Computed values

Calculations on a vacancy of Si in Si2N2O (Cmc21) (net spin 1 μB at charge -3 and 0 μB at charge -4) with DD-r2SCAN (remark: an unsure charge correction; such values missed their lab check) yield an emission width at 0 K (electron capture at charge -3) of 0.66 eV and an emission width at 0 K (hole capture at charge -4) of 0.60 eV.
Calculations on a Cr_Zr center in monoclinic zirconia (P21/c) (spin magnetic moments of 3 and 4 μB in charge states -1 and -2, respectively) with HISS (remark: one vibration describes it poorly; the host also self-traps holes; such values missed their lab check) yield an emission width at 0 K (hole capture at charge -2) of 0.46 eV.
With HSE06, we obtain for a Pt_Si center in 4H-silicon carbide (Si(h) site, total magnetization 1 μ_B (q = +1) and 2 μ_B (q = 0)) (remark: the spin is unsure; such values missed their lab check) an emission width at 0 K (electron capture at charge +1) of 0.34 eV and an emission width at 0 K (hole capture at charge 0) of 0.33 eV.
Calculations on a Bi_Si center in alpha-quartz silica (P3221) (spin magnetic moments of 0 and 1 μB in charge states +1 and 0, respectively) with HSE06 (remark: such values missed their lab check) yield an emission width at 0 K (electron capture at charge +1) of 0.53 eV and an emission width at 0 K (hole capture at charge 0) of 0.57 eV.